Computed values

## C14H10Br2N2 [P21/c]
r²SCAN+rVV10 results
electron mass (along a): 1.1 m_e
electron mass (along b): 4.0 m_e

## CoFeF5 [Immm]
r²SCAN+U results
electron density of states mass: 34 m_e
effective density of conduction states at 300 K: 5e+21 per cm³
distance to the next conduction band of its spin: 0.02 eV
hole mass: 42 m_e
hole density of states mass: 29 m_e
effective density of valence states at 300 K: 3.9e+21 per cm³

## Na2(NH3)2B12H12 [P-3m1]
r²SCAN+rVV10 results
hole mass (in the ab plane): 6.0 m_e
hole mass (along c): 4.2 m_e

## C22H18Cu4I4N4S2 [P-1]
r²SCAN+rVV10 shifted to the HSE06 gap results
refractive index at long wavelengths: 2.02
electronic permittivity: 4.07
refractive index at 589 nm: 2.14
birefringence at long wavelengths: 0.403
birefringence at 589 nm: 0.528
onset of direct absorption at 1 per μm: 2.47 eV

## Sc2Hf2Co3 [R-3m]
DFT (r2SCAN) results
field gradient Vzz (Sc): 3.17 ×10²¹ V/m²
field gradient's asymmetry (Sc): 0.00
quadrupole coupling size (Sc): 16.9 MHz
highest NQR line (Sc): 3.62 MHz
field gradient Vzz (Hf): -15.3 ×10²¹ V/m²
field gradient's asymmetry (Hf): 0.00

## C14H9ClN2O2S [P-1]
r²SCAN+rVV10 results
volume: 10.4 Å³/atom

## Bi3Sb2Te2 [C2/m]
r²SCAN+rVV10 results
plasma frequency: 2.79 eV
rms Fermi velocity: 6.55 ×10⁵ m/s
resistivity times mean free path: 43.0 ×10⁻¹⁶ Ω m²
lowest plasma frequency: 1.66 eV
highest plasma frequency: 3.55 eV
resistivity times mean free path along best axis: 29.2 ×10⁻¹⁶ Ω m²

## Nd2MgRuO6 [P21/c]
DFT (r2SCAN) results
electron density of states mass: 7.9 m_e
effective density of conduction states at 300 K: 5.6e+20 per cm³
distance to the next conduction band of its spin: 0.00 eV
distance to the conduction bottom of the other spin: 1.87 eV
hole mass: 4.3 m_e
hole density of states mass: 8.1 m_e